clean tungsten (110) versus OH-terminated amorphous SiO₂ (4.1 OH/nm²), initial uptake of (cyclopentadienyl)tris(dimethylamido)hafnium after the inhibitor methanesulfonic acid (100 Pa; a layer with a one-molecule gap in each cell wherever it stays), precursor partial pressure 10 Pa by transition-state theory on r²SCAN+rVV10 (no better than guessing on published processes) (remark: this method missed its lab check on sticking probabilities; first steps on ideal surfaces, not a film's selectivity; one patch of a glass that a learned potential made; the slab has a lower form; this approach missed its lab check on selectivity; uptake on SiO2 is rough; uptake on W(110) is rough) → log10 of the uptake rate on W(110) over that on SiO2 (150 °C) -20.9, log10 of the uptake rate on W(110) over that on SiO2 (250 °C) -17.1